DFT results

r²SCAN gives the Ta$_{5}$Mn$_{4}$Fe(110) surface (P4/mmm, #123) (8.6 Å thick film) a work function Φ of 4.78 eV. vdW-DF3-opt1 gives the TiMo$_{8}$(100) surface (I4/mmm, #139) (9.4 Å thick film) a work function Φ of 4.40 eV. HSE06 predicts that the (100) surface of Sr6MgAg (I4/mmm) (11.4 Å film) has a work function Φ of 2.64 eV. HSE06 gives the Hf$_{2}$Co$_{3}$Ge(10-10) surface (P6$_{3}$/mmc, #194) (12.9 Å thick film) a work function Φ of 4.03 eV.